{"compound": "tetragonal LiYCoGa5", "space_group": "P4/nmm, No. 129", "method": "r²SCAN", "net spin moment [Bohr magnetons per atom]": 0.00}
{"compound": "trigonal CrNbVO6", "space_group": "P312, No. 149", "method": "GGA-PBE", "net spin moment [Bohr magnetons per atom]": 0.44}
{"compound": "rhombohedral TlSbF6", "space_group": "R-3m, No. 166", "method": "HSE", "net spin moment [Bohr magnetons per atom]": 0.00}
{"compound": "tetragonal Li5Cl2F3", "space_group": "P4/nmm, No. 129", "method": "r²SCAN", "net spin moment [Bohr magnetons per atom]": 0.00}
{"compound": "monoclinic Fe2AsSe3", "space_group": "C2/m, No. 12", "method": "r2SCAN+rVV10", "net spin moment [Bohr magnetons per atom]": 0.00}
{"compound": "orthorhombic GePS", "space_group": "P2221, No. 17", "method": "r2SCAN+D4", "net spin moment [Bohr magnetons per atom]": 0.00}
{"compound": "orthorhombic Rb2CoO3", "space_group": "Cmme, No. 67", "method": "HSE", "net spin moment [Bohr magnetons per atom]": 0.00}
{"compound": "YOBr", "space_group": "R-3m", "method": "rev-vdW-DF2", "net spin moment [Bohr magnetons per atom]": 0.00}
{"compound": "tetragonal Tl3CrBrCl4", "space_group": "P4/mbm, No. 127", "method": "r2SCAN+U+rVV10", "net spin moment [Bohr magnetons per atom]": 0.00}
{"compound": "orthorhombic FeF3", "space_group": "Pmmm, No. 47", "method": "r2SCAN+U", "net spin moment [Bohr magnetons per atom]": 0.00}
{"compound": "GdMg7", "space_group": "Fm-3m", "method": "r²SCAN", "net spin moment [Bohr magnetons per atom]": 1.18}
{"compound": "tetragonal Na2LuBiO4", "space_group": "I-4m2, No. 119", "method": "HSE", "net spin moment [Bohr magnetons per atom]": 0.00}